Computed values

Cu3Sn(111) surface (Pm-3m) by the study of adsorption in HSE06 (starting from r2SCAN's structures) -> HSE06 ΔE_ads(S) -0.47 eV